Computed values

formula & symmetry & method & hole effective mass m_h* harmonically averaged over directions [mₑ] \\
\hline
orthorhombic CaSrBr4 & Cmmm & TASK & 2.119 \\